First-principles data

1. TiIrO$_{4}$ (space group P$\bar{4}$2$_{1}$m, no. 113): SevenNet-l3i5 (machine-learned potential) relative energy vs. I41md ordering 8.846 meV per atom
2. WSiO$_{4}$ (space group I4$_{1}$md, no. 109), atomic ordering with Imm2 symmetry: vdW-DF (remark: doubtful: it includes the strain energy of another functional's geometry) relative energy vs. I41md ordering -0.110 meV per atom
3. ZrSnO4 (space group Pmm2): MACE-MPA-0+D3(BJ) (machine-learned potential) relative energy vs. I41md ordering -24.05 meV per atom
4. PtAlO$_{4}$ (space group Pmmm, no. 47): OFR2 (remark: doubtful: it includes the strain energy of another functional's geometry) relative energy vs. I41md ordering 123.4 meV per atom